Simulation summary

thallium bismuth telluride in R-3m / DFT (PBE) / shear modulus (Hill average): 17.18 GPa / Young's modulus (Hill average): 42.88 GPa / elastic constant C11: 56.81 GPa / elastic constant C12: 14.35 GPa / elastic constant C13: 19.89 GPa
GeZrO₃ in Amm2 / DFT (PBE) / calculated smallest direct gap: 3.058 eV